a mean-field microkinetic model on RPBE//rev-vdW-DF2 (worse than guessing on published processes) predicts that thermal ALD of Ir on Ir(111) using Ir(CH₂CHCH₂)(CO)₃ and CH₃CH₂OH (doses: 10 Pa for 2 s then 100 Pa for 10 s, with 5 s purges) (remark: this model missed its lab check; the model has no sink for the precursor's carbon, so any that stays limits growth; no growth of Ir, with solid C favoured; that may be false, as this functional puts deposition too far uphill) has a net Ir growth per cycle (100 °C) of 0.00 atoms/nm².